According to HSE, a substitutional chromium impurity at the molybdenum site in PdMoTi$_2$ (#123) (1/8 substitution) has an electronic density of states near the Fermi level (within about 0.4 eV) of 0.491 states/eV per atom.
At the MACE-MPA-0 (machine-learned potential) level, a Ru$_3$VSi$_2$(110) slab (#123) (8.2 Å thick film) shows a specific surface energy of 1.98 J/m^2.
At the MS-PBEl level, Al substituting for Co (next to 9 Co and 3 Ni) in Co3Ni2Cu2 (R3m) (16.7% Al) shows an electronic density of states near the Fermi level (within about 0.4 eV) of 0.769 states/eV per atom, a spin polarization near E$_F$ of -51.63 %, a net spin magnetisation per cell of 10.66 μB and a maximum local spin moment of 1.889 μB.
According to r2SCAN+D3(BJ), a two-dimensional structure of NpSeO$_5$ (#11) (1L nanosheet) has an electron affinity (EA) of 5.79 eV.
According to r²SCAN, a ZnSc$_2$(100) slab (#62) (9.2 Å thick film) has an avg. NN distance r$_{NN}$ of 2.767 angstrom, a slab thickness d between the centres of the outermost atoms of 8.831 angstrom and a shortest interatomic distance of 2.700 angstrom.
At the GGA-PBEsol level, Cu substituting for Pb in pyrite-type PbO2 (Pa-3) (1 in 8) shows a net spin magnetisation per cell of 0.969 μB and a maximum local spin moment of 0.391 μB.
At the SevenNet-l3i5 (machine-learned potential) level, Al$_3$Zn$_3$Zr$_2$ (#47) shows a volume per atom of 16.9 A^3/atom.
At the r²SCAN level, the (11-20) surface of Mg3TiRh4 (R-3m) (6.5 Å film) shows a work function Φ of 4.34 eV.
According to GGA-PBEsol, a substitutional manganese impurity at the titanium site (site 1 of 2) in HfTiCrN$_3$ (#8) (1/6 substitution) has a substitution energy of 3.23 eV.
In the lab, GeO2 (rutile, P42/mnm) shows an optical gap of 5.35 eV (direct-allowed transition). According to evGW@r2SCAN, alpha-cristobalite germania (#92) has a calculated band gap of 7.63 eV.
According to HSE, a substitutional antimony impurity at the cadmium site (site 1 of 2) in Zn$_5$Cd$_2$S$_7$ (#8) (1/4 substitution) (remark: doubtful) has a calculated largest spacing between adjacent energy levels near the Fermi level of 1.199 eV.
At the r²SCAN level, a neutral N-on-P antisite in Ga4NPAs2 (P-4m2) (32-atom cell, from the pure elements) shows a formation energy E$_f$ of 1.03 eV.